First-principles data

We ran r2SCAN meta-GGA on CuZr2O5 in I4/m and found that its calculated density is 6.18 g/cm³, its energy relative to the most stable decomposition products is 156 meV/atom and its cohesive energy Ec is 6.53 eV/atom.
When orthorhombic Ru6Si in Cmcm, #63 is calculated with r2SCAN meta-GGA, the calculated density is 11.40 g/cm³, the energy relative to the most stable decomposition products is 29 meV/atom, the cohesive energy Ec is 6.22 eV/atom and the DOS(EF) is 0.61 per eV per atom.